Compound, System, Method, Remark, Result
amorphous SiO2 surface with an OH density of 4.1 nm⁻², "reaction O-H* + Hf(MeCp)2Me2 → O-Hf(MeCp)2Me* + CH4 (Hf(MeCp)2Me2 = dimethylbis(methylcyclopentadienyl)hafnium) at a full inhibitor layer of (dimethylamino)trimethylsilane (bound by SiMe3(NMe2) + H* → SiC3H9* + C2H7N; 2.8 per nm²), 1.45 nm² slab cell, gas phase at 10 Pa", transition-state theory on HSE06-D3(BJ)//r²SCAN+rVV10, "not checked against measurements; from a constrained structure, not a true saddle; one patch of a glass that a learned potential made; the slab has a lower form; with estimated vibrations", "Arrhenius activation energy of the surface reaction starting from the adsorbed state at 250 °C 2.43 eV; lg(k/s⁻¹) for the reaction starting from the adsorbed state, 250 °C -11.2; log10 of the reaction probability at 250 °C -23.7"
amorphous Si3N4 with 4.3 NH2 and 4.3 NH per nm², "reaction [C2H4S2]H* + HfCl4 → [C2H4S2]HfCl3* + HCl at a full inhibitor layer of 1,2-ethanedithiol (bound by ethanedithiol + NH2* → C2H5S2* + NH3; 3.4 per nm²), 1.16 nm² cell, gas at 10 Pa", transition-state theory on optB88-vdW//r²SCAN+rVV10, not checked against measurements; its edge-sharing tetrahedra may be unusually reactive; one patch of a glass that a learned potential made; the reference layer relaxed to a lower form; the slab has a lower form; with estimated vibrations, "Arrhenius activation energy of the surface reaction starting from the adsorbed state at 250 °C 1.05 eV; lg(k/s⁻¹) for the reaction starting from the adsorbed state, 250 °C 3.0; log10 of the reverse rate constant in s⁻¹ at 250 °C 12.4; log10 of the reaction probability at 250 °C -3.1"